Calculated properties

Calculations on Li2CdGeSe2Te2 in Fmm2 (+2% biaxial strain in the (010) plane) with DFT (PBEsol) (remark: without LO-TO splitting) yield an ω_max(Γ) of 358 1/cm.
With r2SCAN meta-GGA, we obtain for ZnSnSSe in R-3m (remark: without LO-TO splitting) an ω_max(Γ) of 253 1/cm.
With r2SCAN+D3(BJ), we obtain for monoclinic As₄Se₅ in P2₁/m, no. 11 (using the As₄S₅ cell parameters) (remark: without LO-TO splitting) an ω_max(Γ) of 260 1/cm.
Calculations on hexagonal Y₂LaSi₆ in P6/mmm, no. 191 with DFT (PBEsol) (remark: without LO-TO splitting) yield an ω_max(Γ) of 451 1/cm.